| crystal | case | functional | remark | result |
|---|---|---|---|---|
| gas-phase reaction B(OtBu)3 + HF → BF(OtBu)2 + tBuOH | - | r2SCAN-D4//PBE0-D3(BJ) | not checked against measurements; the barrier from the reactants' complex may be much higher | ΔH^‡ at 298 K for one step, referenced to isolated reactants 53.9 kJ mol⁻¹ |
| gas-phase protolysis Ir(acac)(cod) + HI → Ir(cod)I + Hacac | Hacac: acetylacetone (enol), acac: acetylacetonate, cod: 1,5-cyclooctadiene | PW6B95-D3(BJ)//ωB97X-D3(BJ) | the same calculation in ωB97M-V missed its lab check on activation energies; the saddle lies below the separated products | H(TS) − H(separated reactants) at 298 K on the singlet (S = 0) surface 23.6 kJ mol⁻¹ |